Computed values

Formula & Space group & Functional & Result \\
\hline
SrNi2B2C & I4/mmm, tetragonal & DFT (PBE) & mean atomic volume 11.7 Å^3/atom \\
Re2SiO6 & P-31m, trigonal & r2SCAN+U & formation energy -2.12 eV per atom \\